Compound, Method, Remark, Reaction energy for separately adsorbed reactants and products [eV]
CCHCHC(ads) → 2 CHC(ads) on Ru(10-11), optB88-vdW//rev-vdW-DF2, not checked against measurements, 0.28
CH3CH2OH* + Br* -> CH3CH2O* + HBr* on Mo (110), rev-vdW-DF2, not checked against measurements, 0.95